DFT results

gas-phase reaction [Ga(vinyl)Cl2]2 → 2 Ga(vinyl)Cl2
functional: a collision-limit estimate on ωB97M(2)//PBE0-D3(BJ)
remark: not checked against measurements
log10 of an upper bound on the high-pressure rate constant in s⁻¹ (200 °C): 9.1
log10 of an upper bound on the high-pressure rate constant in s⁻¹ (300 °C): 10.9
log10 of an upper bound on the high-pressure rate constant in s⁻¹ (400 °C): 12.2

InGaZnO4 quenched into the amorphous state at 3 K ps⁻¹, In atom (with a share of the trapped electrons; neighbours O at 2.12, 2.23, 2.25 and 2.41 Å; nearest metal Zn at 2.58 Å; 1.67 Å from the defect) at an O vacancy (charge 0; the missing O was bonded to 1 In, 1 Ga and 1 Zn; nearest metals In at 1.7 Å, Zn at 2.0 Å, Ga at 2.1 Å, Zn at 2.8 Å and Ga at 3.1 Å)
functional: HSE06 on r2SCAN geometries
remark: such values missed their lab check, which had only other elements; a learned potential made the glass; it may ionize in a larger cell; the sign means little, as η is near 1
quadrupole coupling C_Q of ¹¹⁵In: -359 MHz
field-gradient asymmetry η: 0.93

amorphous HfO2 with 6.7×10¹⁴ OH/cm², reaction O-H* + MoCl5 → O-MoCl4* + HCl at a full inhibitor layer of acetic acid (bound by AcOH + OH* → C2H3O2* + H2O; 6.7 per nm²), less one molecule per cell,, 1.19 nm² cell
functional: HSE06-D3(BJ)//r2SCAN+rVV10
remark: not checked against measurements; a surface atom is drawn up, over an unknown barrier; from a constrained structure, not a true saddle; one patch of a glass that a learned potential made
transition-state energy (relative to the separated reactants): 1.56 eV
activation barrier (from the adsorbed state): 3.07 eV
shift of the transition-state energy by the inhibitor (inhibited less uninhibited surface, each at its best site): 3.92 eV

a single Ta adatom at a B step (with a triangular microfacet) of Cu(111)
functional: RPBE
remark: the same calculation in r2SCAN+rVV10 missed its lab check on barriers; the adatom is metastable, as it's lower once it enters or rearranges the surface; functionals disagree on its spin
hopping barrier on the upper terrace: 0.074 eV
hopping barrier along the step's foot: 0.303 eV
barrier for descending the step by a hop, from its upper edge: 0.939 eV
Ehrlich-Schwoebel barrier by a hop (descent saddle less terrace saddle): 0.865 eV
barrier for descending the step by exchange, from its upper edge: 0.034 eV
Ehrlich-Schwoebel barrier by exchange (descent saddle less terrace saddle): -0.040 eV